ThP<sub>2</sub>S<sub>6</sub> (P4<sub>2</sub>/m, no. 84)
functional: r²SCAN
volume per atom: 27 Å^3/atom

Si<sub>5</sub>C<sub>3</sub> (P3m1, no. 156)
functional: r²SCAN
volume per atom: 12 Å^3/atom

Cu<sub>3</sub>Sb (Pm-3m, no. 221)
functional: r²SCAN
volume per atom: 14 Å^3/atom

Al2PAs (P4/mmm)
functional: vdW-DF3-opt2
volume per atom: 17 Å^3/atom

W<sub>2</sub>V<sub>2</sub>S<sub>2</sub>Te<sub>5</sub>Se (Cm, no. 8)
functional: rev-vdW-DF2
volume per atom: 23 Å^3/atom

Zn<sub>2</sub>Sn<sub>2</sub>AsSb<sub>3</sub> (C2, no. 5)
functional: GGA-PBEsol
volume per atom: 29 Å^3/atom

Nb<sub>2</sub>WCu<sub>2</sub>Al<sub>4</sub> (Cm, no. 8)
functional: SG4
volume per atom: 15 Å^3/atom

BaAgCuS<sub>2</sub> (Cmme, no. 67)
functional: LDA
volume per atom: 20 Å^3/atom